Calculated properties

Q: What does r2SCAN+U shifted to the HSE06 gap give for PbFe3P4O14 (space group P2_1/c)?
A: The onset of direct absorption at 1 per μm is 4.50 eV, the calculated onset above band gap is 0.62 eV, the onset of direct absorption at 10 per μm is 6.00 eV, the direct absorption at 589 nm is 0.00 per μm and the efficiency of an ideal solar cell 0.5 μm thick by direct absorption is 0.0 %.

Task: estimate the r2SCAN shifted to the HSE06 gap result for RbSbS2O8 (space group R32).
Answer: onset of direct absorption at 1 per μm 5.23 eV, calculated onset above band gap 0.01 eV, onset of direct absorption at 10 per μm 5.23 eV, direct absorption at 589 nm 0.00 per μm and efficiency of an ideal solar cell 0.5 μm thick by direct absorption 0.0 %

Task: estimate the r2SCAN shifted to the HSE06 gap result for MgSrP3O2N5 (space group P2_1/c).
Answer: onset of direct absorption at 1 per μm 6.27 eV, calculated onset above band gap 0.66 eV, onset of direct absorption at 10 per μm 6.76 eV, direct absorption at 589 nm 0.00 per μm and efficiency of an ideal solar cell 0.5 μm thick by direct absorption 0.0 %

Q: What does r2SCAN shifted to the HSE06 gap give for ZnHgMgF6 (space group P-31c)?
A: The onset of direct absorption at 1 per μm is 5.31 eV, the calculated onset above band gap is 0.84 eV, the onset of direct absorption at 10 per μm is 6.02 eV, the direct absorption at 589 nm is 0.00 per μm and the efficiency of an ideal solar cell 0.5 μm thick by direct absorption is 0.0 %.

Task: estimate the r2SCAN+U shifted to the HSE06 gap result for Co3Rb8O8 (space group C2/m).
Answer: onset of direct absorption at 1 per μm 3.51 eV, calculated onset above band gap 0.43 eV, onset of direct absorption at 10 per μm 4.53 eV, direct absorption at 589 nm 0.00 per μm and efficiency of an ideal solar cell 0.5 μm thick by direct absorption 1.0 %

Task: estimate the r2SCAN+rVV10 shifted to the HSE06 gap result for C12H32Cl2MgN4O6 (space group P-1).
Answer: onset of direct absorption at 1 per μm 5.94 eV, calculated onset above band gap 0.05 eV, onset of direct absorption at 10 per μm 6.13 eV, direct absorption at 589 nm 0.00 per μm and efficiency of an ideal solar cell 0.5 μm thick by direct absorption 0.0 %

Task: estimate the r2SCAN shifted to the HSE06 gap result for SbAsO4 (space group C2/c).
Answer: onset of direct absorption at 1 per μm 4.24 eV, calculated onset above band gap 0.27 eV, onset of direct absorption at 10 per μm 4.79 eV, direct absorption at 589 nm 0.00 per μm and efficiency of an ideal solar cell 0.5 μm thick by direct absorption 0.0 %

Q: What does r2SCAN shifted to the HSE06 gap give for Ac2H2TeSe (space group P-3m1)?
A: The onset of direct absorption at 1 per μm is 2.96 eV, the calculated onset above band gap is 0.06 eV, the onset of direct absorption at 10 per μm is 3.63 eV, the direct absorption at 589 nm is 0.00 per μm and the efficiency of an ideal solar cell 0.5 μm thick by direct absorption is 4.8 %.

Task: estimate the r2SCAN+U+rVV10 shifted to the HSE06 gap result for RhCo2CsCl8 (space group R-3).
Answer: onset of direct absorption at 1 per μm 3.08 eV, calculated onset above band gap 0.07 eV, onset of direct absorption at 10 per μm 3.31 eV, direct absorption at 589 nm 0.00 per μm and efficiency of an ideal solar cell 0.5 μm thick by direct absorption 3.5 %

Task: estimate the r2SCAN shifted to the HSE06 gap result for Cs3CdH5 (space group I4/mcm).
Answer: onset of direct absorption at 1 per μm 3.84 eV, calculated onset above band gap 0.21 eV, onset of direct absorption at 10 per μm 4.86 eV, direct absorption at 589 nm 0.00 per μm and efficiency of an ideal solar cell 0.5 μm thick by direct absorption 0.3 %

Task: estimate the r2SCAN shifted to the HSE06 gap result for BiNbO4 (space group Cmc21).
Answer: onset of direct absorption at 1 per μm 3.99 eV, calculated onset above band gap 0.36 eV, onset of direct absorption at 10 per μm 4.38 eV, direct absorption at 589 nm 0.00 per μm and efficiency of an ideal solar cell 0.5 μm thick by direct absorption 0.0 %

Task: estimate the r2SCAN+rVV10 shifted to the HSE06 gap result for C18H12N2S2 (space group C2).
Answer: onset of direct absorption at 1 per μm 3.95 eV, calculated onset above band gap 0.03 eV, onset of direct absorption at 10 per μm 4.14 eV, direct absorption at 589 nm 0.00 per μm and efficiency of an ideal solar cell 0.5 μm thick by direct absorption 0.0 %

Q: What does r2SCAN+U shifted to the HSE06 gap give for Ni2Mo3O8 (space group P63mc)?
A: The onset of direct absorption at 1 per μm is 2.82 eV, the calculated onset above band gap is 0.03 eV, the onset of direct absorption at 10 per μm is 3.16 eV, the direct absorption at 589 nm is 0.00 per μm and the efficiency of an ideal solar cell 0.5 μm thick by direct absorption is 6.8 %.

Q: What does r2SCAN+U shifted to the HSE06 gap give for PaGaMnO5 (space group C2/c)?
A: The onset of direct absorption at 1 per μm is 3.66 eV, the calculated onset above band gap is 0.09 eV, the onset of direct absorption at 10 per μm is 3.81 eV, the direct absorption at 589 nm is 0.00 per μm and the efficiency of an ideal solar cell 0.5 μm thick by direct absorption is 0.7 %.

Task: estimate the r2SCAN shifted to the HSE06 gap result for Sr7H12Cl2 (space group P-6).
Answer: onset of direct absorption at 1 per μm 5.02 eV, calculated onset above band gap 0.06 eV, onset of direct absorption at 10 per μm 5.25 eV, direct absorption at 589 nm 0.00 per μm and efficiency of an ideal solar cell 0.5 μm thick by direct absorption 0.0 %

Q: What does r2SCAN shifted to the HSE06 gap give for WCa3O6 (space group R-3)?
A: The onset of direct absorption at 1 per μm is 5.03 eV, the calculated onset above band gap is 0.13 eV, the onset of direct absorption at 10 per μm is 5.26 eV, the direct absorption at 589 nm is 0.00 per μm and the efficiency of an ideal solar cell 0.5 μm thick by direct absorption is 0.0 %.